We ran DFT-r2SCAN on CdRhF6 (space group R-3) and found that its formation enthalpy is -2.01 eV per atom.
We ran r²SCAN+rVV10 on CdPtCl6 (space group P-31c) and found that its formation enthalpy is -0.99 eV per atom.
We ran DFT-r2SCAN on AuLa2P2O (space group C2/m, No. 12) and found that its formation enthalpy is -1.96 eV per atom.
When Bi2SeS2 (space group R-3m, No. 166) is calculated with r²SCAN+rVV10, the formation enthalpy is -0.41 eV per atom.
When FeF3 (space group Fd-3m) is calculated with r²SCAN+U, the formation enthalpy is -2.61 eV per atom. When FeF3 (R-3c) is measured, the formation enthalpy is -1045 kJ/mol (298 K).
When IrCaO4 (space group P21, No. 4) is calculated with DFT-r2SCAN, the formation enthalpy is -1.59 eV per atom.
When In5AgS8 (space group F-43m, No. 216) is calculated with DFT-r2SCAN, the formation enthalpy is -0.72 eV per atom.
We ran DFT-r2SCAN on elpasolite-type N2H8NaGaF6 and found that its formation enthalpy is -1.63 eV per atom.
When ZnHg2S3 (space group P3m1, No. 156) is calculated with DFT-r2SCAN, the formation enthalpy is -0.43 eV per atom.
When V3B2 (space group P4/mbm) is calculated with DFT-r2SCAN, the formation enthalpy is -0.80 eV per atom. Measurements on V3B2 (P4/mbm) find a formation enthalpy of -303.76 kJ/mol (298 K).
We ran DFT-r2SCAN on orthorhombic NiYO3 and found that its formation enthalpy is -2.52 eV per atom.
We ran r²SCAN+U on FeLaGe2O7 (space group P21/c, No. 14) and found that its formation enthalpy is -2.36 eV per atom.
We ran r²SCAN+rVV10 on SnCsSe3 (space group P-1, No. 2) and found that its formation enthalpy is -0.82 eV per atom.
We ran r²SCAN+rVV10 on Sn2GeF8 (space group C2/m, No. 12) and found that its formation enthalpy is -2.56 eV per atom.
When SrAg2S2 (space group P-3m1) is calculated with DFT-r2SCAN, the formation enthalpy is -1.06 eV per atom.
We ran r²SCAN+rVV10 on Ruddlesden-Popper Zr3Ba4S10 (space group I4/mmm, No. 139) and found that its formation enthalpy is -2.19 eV per atom.